At the dielectric-dependent range-separated hybrid r2SCAN level, Sn_Mo defect in a free-standing 2H-MoSe2 monolayer (remark: such values missed their lab check) shows an ε(0/+) − Ev of 0.61 eV, an Ec − ε(0/+) of 1.83 eV, a position of the +1/0 defect transition level relative to E_vac of -5.38 eV, an ε(-/0) − Ev of 1.35 eV, an Ec − ε(-/0) of 1.08 eV and a position of the 0/-1 defect transition level relative to E_vac of -4.63 eV.

At the G₀W₀@r2SCAN + r2SCAN relaxation energies level, interstitial Cu in alpha-quartz SiO2 in P3221 (remark: a lower state may be missing; less sure for a partly filled d or f shell; the host's gap may be too narrow; not converged with the cell's size; not checked against measurements) shows an ε(-/+) − Ev of 7.40 eV.

At the HSE06 on r2SCAN geometries level, an extra Mo atom in amorphous Ta2O5 (mean over cells' lowest sites) (remark: not checked against measurements; a learned potential made the glass) shows an ε(5+/6+) − Ev of 2.14 eV, an ε(4+/5+) − Ev of 2.73 eV, an ε(3+/4+) − Ev of 3.32 eV, an ε(2+/3+) − Ev of 3.52 eV, an ε(+/2+) − Ev of 3.90 eV and an ε(0/+) − Ev of 4.26 eV.

At the dielectric-dependent range-separated hybrid r2SCAN level, an adatom of Cu on free-standing monolayer 2H-MoS2 (remark: depends on the cell's size; such values missed their lab check) shows an ε(-/0) − Ev of 2.87 eV, an Ec − ε(-/0) of -0.12 eV and a position of the 0/-1 defect transition level relative to E_vac of -3.79 eV.

According to r2SCAN with HSE06 band edges, a K_{C} center in 4H-SiC (on the 2b site with 4 Si neighbours at a mean 1.88 Å) (remark: a lower state may be missing; an unsure finite-size correction; the host's gap may be too narrow) has an ε(4+/5+) − Ev of 0.45 eV and an Ec − ε(4+/5+) of 2.69 eV.

At the r2SCAN with HSE06 band edges level, a Cr_{Ta} center in tantalum nitride (Ta3N5) in Cmcm, #63 (on the 8f site with 6 N neighbours at a mean 2.09 Å) (remark: less sure for a partly filled d or f shell; a charge may not be stable; this method missed its lab check) shows an ε(0/+) − Ev of 0.77 eV, an Ec − ε(0/+) of 1.50 eV, an ε(-/0) − Ev of 0.99 eV and an Ec − ε(-/0) of 1.28 eV.

At the r²SCAN level, N_O in amorphous In-Ga-Zn-O (In:Ga:Zn = 3:1:2) (at an O site originally bonded to In at 2.07 Å, In at 2.13 Å, In at 2.15 Å) (remark: a learned potential made the glass; not checked against measurements, and a related check on crystals missed; one site in one model; includes a lasting rearrangement of the glass; in a larger cell the conduction band may take its electrons) shows an ε(-/+) − Ev of 1.31 eV.

According to r2SCAN+rVV10 with HSE06 band edges, an As_{i} center in h-BN (remark: a lower state may be missing; the host's gap may be too narrow) has an ε(0/+) − Ev of 2.23 eV, an Ec − ε(0/+) of 3.28 eV, an ε(-/0) − Ev of 3.25 eV, an Ec − ε(-/0) of 2.27 eV, an ε(2-/-) − Ev of 5.03 eV and an Ec − ε(2-/-) of 0.48 eV.